Calculated properties

* HgGeS in Pmmn: r²SCAN+rVV10 enthalpy of formation -0.12 eV per atom
* titanium diphosphide (TiP2) in Pnma: r2SCAN phonon cutoff energy 53 meV
* copper germanium selenide (Cu2GeSe3) in Cc: HSE06+SOC number density of carriers of each sign without doping at 300 K 8.4e+14 per cm³, number density of carriers of each sign without doping at 600 K 1.8e+17 per cm³, number density of carriers of each sign without doping at 900 K 1.9e+18 per cm³
* SrPtIn6 in P4/mmm: PBEsol+SOC electron-phonon coupling strength 0.39, Σλ_ν/λ for the three lowest phonon branches (ν = 1–3) 29 %, superconducting T_c 0.11 K, anisotropic superconducting transition temperature 0.11 K, McMillan superconducting critical temperature 0.14 K, T_c^AD 0.14 K
* Ca2SnO4 in Pbam: r2SCAN Fröhlich effective mass for holes 3.5 m_0, Fröhlich effective mass for electrons 0.39 m_0
* UVSe3 in Pnma, 300 K: r2SCAN 3rd-order/2nd-order force ratio in percent for thermal displacements with classical statistics 18, 100 × τ_4ph⁻¹/τ_total⁻¹ for heat-carrying modes 16, off-diagonal contribution to lattice thermal conductivity in percent 9
* Ba3SeS2 in Immm, 300 K: r²SCAN+rVV10 κ_lat 5.3 W/m-K, lattice thermal conductivity without isotope scattering 5.3 W/m-K, lattice thermal conductivity at a grain size of 100 nm 3.0 W/m-K, lattice component of thermal diffusivity 4.4 mm²/s, isochoric volumetric heat capacity 1.19 MJ/(m³ K), C_v-weighted anharmonic phonon linewidth as % of frequency 2.0
* CaV2O(PO4)2 in Pnma: r²SCAN+U average on-site force constant of Ca 108 N/m, average on-site force constant of V 326 N/m, average on-site force constant of P 1023 N/m, average on-site force constant of O 338 N/m
* Li2B2S5 in Cmcm: r2SCAN root-mean-square displacement of Li along one axis at 298 K 0.175 angstrom, root-mean-square displacement of B along one axis at 298 K 0.133 angstrom, root-mean-square displacement of S along one axis at 298 K 0.141 angstrom
* Ca2MgPtO6 in P2_1/c: r2SCAN (remark: may be too low, without LO-TO splitting) maximum phonon frequency 706 1/cm
* ordered Hg0.5Zn0.5Se in Cm, 300 K: r²SCAN+rVV10 κ_lat 0.87 W/m-K, lattice thermal conductivity without isotope scattering 0.87 W/m-K, lattice thermal conductivity at a grain size of 100 nm 0.71 W/m-K, lattice component of thermal diffusivity 0.55 mm²/s, isochoric volumetric heat capacity 1.56 MJ/(m³ K), C_v-weighted anharmonic phonon linewidth as % of frequency 5.7
* trigermanium tetranitride (Ge3N4) in P31c: r2SCAN powder d_eff 1.94 pm/V, largest second-harmonic generation d coefficient for all-parallel polarisations 2.89 pm/V, Miller coefficient 0.036 pm/V
* CaAl2As2O7 in R32: r2SCAN (remark: signs depend on the cell's orientation) e11 0.23 C/m², e14 0.03 C/m²
* Ba3MgPt2O9 in P-3m1: r2SCAN (remark: without LO-TO splitting) highest phonon wavenumber at q = 0 (without LO–TO splitting) 712 1/cm
* SmPS in Pnma, at 600 K: r2SCAN lattice thermal conductivity κ_L in the a direction 3.2 W/m-K, lattice thermal conductivity κ_l in the b direction 4.1 W/m-K, phonon thermal conductivity parallel to c 1.7 W/m-K
* Li2NiW2O8 in P-1: r²SCAN+U Li-projected ⟨ω_ph⟩ 363 1/cm, Ni-projected ⟨ω_ph⟩ 210 1/cm, W-projected ⟨ω_ph⟩ 199 1/cm, O-projected ⟨ω_ph⟩ 482 1/cm
* Co3Al3Si4 in Im-3m: r2SCAN vibrational free energy at 50 K 50 meV atom⁻¹, vibrational free energy at 100 K 49 meV atom⁻¹, vibrational free energy at 200 K 40 meV atom⁻¹, vibrational free energy at 298 K 21 meV atom⁻¹, vibrational free energy at 600 K -75 meV atom⁻¹, vibrational free energy at 1000 K -260 meV atom⁻¹
* thallium tetrafluoroberyllate (Tl2BeF4) in Pnma, hole transport: HSE06+SOC (remark: The holes are so heavy that they may hop rather than move in bands, which the calculation assumes) S at carrier concentration 1e+18 cm⁻³ and T = 600 K 805 μV K⁻¹, S at carrier concentration 1e+19 cm⁻³ and T = 600 K 607 μV K⁻¹, S at carrier concentration 1e+20 cm⁻³ and T = 600 K 408 μV K⁻¹, S at carrier concentration 1e+21 cm⁻³ and T = 600 K 210 μV K⁻¹
* Bi2MgTe4 in R-3m, at 300 K: r²SCAN+rVV10 heat-carrier mean free path (median) 17 nm, median v_g (heat carriers) 1.3 km/s, κ-weighted median phonon relaxation time 14 ps
* BaSr2Cr2O8 in C2: r²SCAN+U (remark: has imaginary modes) most negative phonon frequency -76 1/cm, maximum phonon frequency 914 1/cm, highest longitudinal-optic mode frequency at the Brillouin zone centre 898 1/cm
* Ag2SnTe3 in Cmc2_1, conduction electrons: r²SCAN+SOC (remark: The undoped crystal's own electrons and holes change the coefficient by 10 μV/K or more up to 10¹⁹ per cm³ at 600 K and up to 10²⁰ at 900 K, and the second set's often at heavier doping and lower temperature too. Those values hang on the gap, and on giving electrons and holes the same relaxation time. r2SCAN usually makes a gap too narrow. HSE06 gives these bands a gap of 0.38 eV) S at carrier concentration 1e+18 cm⁻³ and T = 300 K -136 μV K⁻¹, S at carrier concentration 1e+19 cm⁻³ and T = 300 K -89 μV K⁻¹, S at carrier concentration 1e+20 cm⁻³ and T = 300 K -100 μV K⁻¹, S at carrier concentration 1e+21 cm⁻³ and T = 300 K -37 μV K⁻¹
* Sr2Sn in Pnma: r2SCAN maximum phonon frequency 148 1/cm, highest longitudinal-optic mode frequency at the Brillouin zone centre 148 1/cm, mean phonon frequency 91 1/cm, Debye temperature from the mean lattice vibrational frequency 175 K, maximum phonon gap 0 1/cm, zero-point vibrational energy (ZPVE) 16.9 meV atom⁻¹
* KLaSiS4 in P2_1: r²SCAN and r²SCAN+rVV10 static dielectric constant κ 11.4
* In2GaF5 in P4/mmm: r2SCAN (remark: has imaginary modes) ε_∞ 3.10, real part of the refractive index 1.76, birefringence Δn 0.081, reflectivity below the band gap 0.076, clamped-ion polarisability 14.6 Å³ per formula unit, ω_LO,max 525 1/cm
* PtCr2O8 in C2/m, conduction electrons: HSE06+SOC S at carrier concentration 1e+18 cm⁻³ and T = 300 K -602 μV K⁻¹, S at carrier concentration 1e+19 cm⁻³ and T = 300 K -405 μV K⁻¹, S at carrier concentration 1e+20 cm⁻³ and T = 300 K -217 μV K⁻¹, S at carrier concentration 1e+21 cm⁻³ and T = 300 K -79 μV K⁻¹
* IrSbP in P2_1/c, 600 K: r2SCAN lattice thermal conductivity κ_L of an individual 100 nm crystallite along the a axis 8.0 W/m-K, grain-interior phonon thermal conductivity parallel to b at 100 nm grain size 9.1 W/m-K, intragrain lattice thermal conductivity along c for a grain size of 100 nm 8.6 W/m-K
* Bi3InO7 in C222_1: r²SCAN+SOC (remark: The undoped crystal's own electrons and holes change the coefficient by 10 μV/K or more up to 10¹⁹ per cm³ at 300 K, up to 10²⁰ at 600 K and up to 10²¹ at 900 K, and the second set's often at heavier doping and lower temperature too. Those values, of which some even have their sign reversed, hang on the gap, and on giving electrons and holes the same relaxation time. r2SCAN usually makes a gap too narrow. HSE06 gives these bands a gap of 0.39 eV) intrinsic electrical conductivity divided by the relaxation time at 300 K 0.097 ×10¹⁸ per Ω m s, intrinsic electrical conductivity divided by the relaxation time at 600 K 2.2 ×10¹⁸ per Ω m s, intrinsic electrical conductivity divided by the relaxation time at 900 K 6.3 ×10¹⁸ per Ω m s
* Ga5P3Te2S in Pmm2, 300 K: r2SCAN phonon frequency at 50% of cumulative κ_lat (grain size 100 nm) 64 1/cm, phonon frequency at 90% of cumulative κ_lat (grain size 100 nm) 131 1/cm
* Ba7Sn(BO3)6 in R-3: r2SCAN vibrational free energy at 50 K 82 meV atom⁻¹, vibrational free energy at 100 K 80 meV atom⁻¹, vibrational free energy at 200 K 68 meV atom⁻¹, vibrational free energy at 298 K 49 meV atom⁻¹, vibrational free energy at 600 K -43 meV atom⁻¹, vibrational free energy at 1000 K -216 meV atom⁻¹
* Al2SeO6 in Pnnm: r2SCAN ε_∞ 3.42, ionic dielectric constant ε_ion 5.64, real part of the refractive index 1.85, birefringence Δn 0.128, reflectivity below the band gap 0.089, clamped-ion polarisability 9.02 Å³ per formula unit
* Cu2Ga2Se3S in C2: r2SCAN dominant Raman mode frequency 205 1/cm, percentage share of the strongest Raman line in the spectrum's area 43, Raman scattering efficiency of the most intense mode 8800 ×10⁻⁹ per cm per sr, Raman scattering efficiency dS/dΩ summed over all modes 21000 ×10⁻⁹ per cm per sr, average ion-clamped dielectric constant 8.91
* SrAgAs in P-62m, at 300 K: r2SCAN (remark: metallic, and in good metals electrons carry most of the heat; the lattice part leaves out scattering by electrons, so may be too high) κ_lat 0.94 W/m-K, lattice thermal conductivity without isotope scattering 0.94 W/m-K, lattice thermal conductivity at a grain size of 100 nm 0.80 W/m-K, lattice component of thermal diffusivity 0.55 mm²/s, isochoric volumetric heat capacity 1.69 MJ/(m³ K), C_v-weighted anharmonic phonon linewidth as % of frequency 5.2